r²SCAN+rVV10 run on CoF2 (110), vacancy left by removing a top Co atom (originally bonded to 5 F) and 2 F, 1.25 nm² surface cell (remark: not checked against measurements) finished: change in energy once the other metal atoms can change sites = -0.54 eV